Computed values

compound & system & method & remark & a-axis soft-mode frequency [cm⁻¹] & soft-mode frequency ω$_{s}$ in the b direction [cm⁻¹] & frequency of the soft mode polarized along c [cm⁻¹] & soft-mode fraction of the ionic dielectric tensor component ε$_{ion}$,aa & soft-mode share of the b-axis lattice permittivity & fractional soft-mode contribution to ε$_{ion}$ along c \\
\hline
TiO$_{2}$ in the rutile structure & (100) film at +2% biaxial strain, space group Pnn2, the ideal rutile cell's axes & LDA & the same calculation in r2SCAN+rVV10 missed its lab check; functionals disagree on how polar it is; the cell is polar, so this may be a frozen ferroelectric's response; r2SCAN+rVV10 missed a lab check of how strain shifts anatase's soft mode; undoped rutile TiO2 comes out much too soft & 122 & 84 & 67 & 0.98 & 0.99 & 1 \\
perovskite (SrTiO$_{3}$)_4 containing 1 substitutional Zr at Ti positions & (001) epilayer on SrRuO$_{3}$ with no strain relaxation, space group P1, pseudocubic axes chosen so that a ≤ b & GGA-PBEsol & the same calculation in r2SCAN+rVV10 missed its lab check; functionals give different space groups; for one orientation of the dopants; the cell is polar, so this may be a frozen ferroelectric's response; r2SCAN+rVV10 missed a lab check of how strain shifts anatase's soft mode; omits the quantum motion that keeps real SrTiO3 non-polar & 32 & 32 & 159 & 0.26 & 0.28 & 0.31 \\
rock-salt MgO with 8 Be for Mg in 16 formula units & lowest arrangement found, stress-free, space group P1, pseudocubic axes a ≤ b ≤ c & GGA-PBEsol & the same calculation in r2SCAN+rVV10 missed its lab check; the rock-salt cell is probably only metastable; the rock-salt cell is far from its ideal form & 201 & 134 & 307 & 0.10 & 0.15 & 0.12 \\
TiO$_{2}$ (anatase, 12 f.u.) with 1 of the Ti sites occupied by Ba and 1 of the O sites vacant & most stable configuration found, fully relaxed cell, P1 symmetry, ideal anatase axes with a ≤ b & GGA-PBEsol & the same calculation in r2SCAN+rVV10 missed its lab check; the anatase cell is partly reconstructed & 223 & 45 & 247 & 0.13 & 0.14 & 0.13 \\
rutile-type TiO$_{2}$ with 2 substitutional Ga on the Ti sublattice and 2 interstitial Li per 8-formula-unit cell & lowest-energy config. found, stress = 0, SG C2, ideal rutile axes, a ≤ b & GGA-PBEsol & the same calculation in r2SCAN+rVV10 missed its lab check; functionals give different forms of the rutile cell; undoped rutile TiO2 comes out much too soft & 146 & 146 & 148 & 0.13 & 0.14 & 0.19 \\
TiO$_{2}$ in the anatase structure with Ti-site substitution of 1 Sn per 8 f.u. & epitaxial (001) film at +2% misfit strain, P-42m symmetry, axes referred to the undistorted anatase cell, a ≤ b & LDA & the same calculation in r2SCAN+rVV10 missed its lab check; functionals disagree on whether it's polar; r2SCAN+rVV10 missed a lab check of how strain shifts anatase's soft mode & 91 & 91 & 310 & 0.44 & 0.44 & 0.27 \\
TiO$_{2}$ (anatase, 16 f.u.) with Mg on 1 of the Ti sites and 2 H in interstitial positions & most stable configuration found, fully relaxed cell, P1 symmetry, ideal anatase axes with a ≤ b & GGA-PBEsol & the same calculation in r2SCAN+rVV10 missed its lab check & 250 & 248 & 319 & 0.27 & 0.21 & 0.17 \\
rutile-type TiO$_{2}$ with 1 Ga on the Ti sublattice and 1 Cl on the O sublattice per 8-formula-unit cell & lowest-energy configuration found, relaxed to zero stress, space group Cm, parent rutile axes with a ≤ b & LDA & the same calculation in r2SCAN+rVV10 missed its lab check; the cell is polar, so this may be a frozen ferroelectric's response; undoped rutile TiO2 comes out much too soft & 36 & 36 & 119 & 0.54 & 0.54 & 0.35 \\
SrTiO$_{3}$ perovskite & (110) film at +2% biaxial strain, space group Cc, pseudocubic axes a ≤ b & r²SCAN+rVV10 & this method missed its lab check; the cell is polar, so this may be a frozen ferroelectric's response; r2SCAN+rVV10 missed a lab check of how strain shifts anatase's soft mode; omits the quantum motion that keeps real SrTiO3 non-polar & 77 & 77 & 57 & 0.12 & 0.12 & 0.18 \\
perovskite (SrTiO$_{3}$)_4 containing 1 substitutional Hf at Ti positions & P1 film in (110) orientation, strained +2% along both in-plane directions, a ≤ b in the pseudocubic basis & r²SCAN+rVV10 & this method missed its lab check; for one orientation of the dopants; the cell is polar, so this may be a frozen ferroelectric's response; r2SCAN+rVV10 missed a lab check of how strain shifts anatase's soft mode; omits the quantum motion that keeps real SrTiO3 non-polar & 160 & 43 & 160 & 0.12 & 0.18 & 0.17 \\
perovskite (SrTiO$_{3}$)_4 containing 1 substitutional Ba at Sr positions & (001) film at -2% biaxial strain, space group Cmm2, pseudocubic axes a ≤ b & GGA-PBEsol & the same calculation in r2SCAN+rVV10 missed its lab check; for one orientation of the dopants; the cell is polar, so this may be a frozen ferroelectric's response; r2SCAN+rVV10 missed a lab check of how strain shifts anatase's soft mode; omits the quantum motion that keeps real SrTiO3 non-polar & 142 & 58 & 60 & 0.12 & 0.30 & 0.36 \\
B1 MgO & (111) epitaxial film at a biaxial misfit strain of +1%, R-3m phase, pseudocubic axes chosen so that a ≤ b ≤ c & GGA-PBEsol & the same calculation in r2SCAN+rVV10 missed its lab check; r2SCAN+rVV10 missed a lab check of how strain shifts anatase's soft mode & 375 & 375 & 375 & 0.33 & 0.33 & 0.33 \\